First-principles data

| Crystal | Space group | System | expt. | Functional | Remark | Result |
|---|---|---|---|---|---|---|
| BiScO3 | R3c | - | - | DD-RSH-CAM with spin-orbit coupling | - | calculated band-gap energy 4.48 eV |
| Ag16CdB15Se32(101) | I-4, No. 82 | - | - | r2SCAN | perhaps lowered by a distortion | surface formation energy 0.28 J m-2 |
| VSi28C3 | I-43m, No. 217 | - | - | B3LYP | - | cell volume per atom 18.6 A^3/atom |
| HfTa5C6 | C2/m | (10-1) surface | - | r2SCAN | - | work function φ 3.43 eV |
| MnPd5Ge | P4/mmm, No. 123 | - | - | r2SCAN | - | formation energy from the elements -0.44 eV atom⁻¹ |
| Cd2ZnS3(010) | Imm2, No. 44 | - | - | r2SCAN+rVV10 | - | surface formation energy 0.61 J m-2 |
| Hf4In5Al(100) | P4/m, No. 83 | - | - | r2SCAN+rVV10 | - | work function φ 4.11 eV |
| Hf3CN2 | Immm | - | - | r2SCAN | - | elongation of the equilibrium crystal shape 1.01; flatness of the equilibrium crystal habit 1.019; weighted surface energy γ̄ (Wulff shape) 1.81 J m-2; nanoparticle formation energy (size 5 nm) -1.486 eV atom⁻¹; Wulff crystal sphericity 0.82 |
| KGeTaO5 | C2/c, No. 15 | - | - | HSE06 | - | calculated band-gap energy 5.01 eV |
| In6SnBr8 | R-3 | Co on Sn's site | - | the study of a defect (r2SCAN+rVV10, against HSE06's band edges) | - | defect formation energy at mid-gap under the most favorable growth conditions 0.56 eV |
| rock salt hafnium mononitride(100) | Fm-3m, No. 225 | - | HfN (Fm-3m): work function = 3.7 eV | r2SCAN | - | work function φ 2.11 eV |
| Sc3SnN2 | P63/mmc | - | - | r2SCAN+rVV10 | - | magnetic moment 0.00 μB per atom |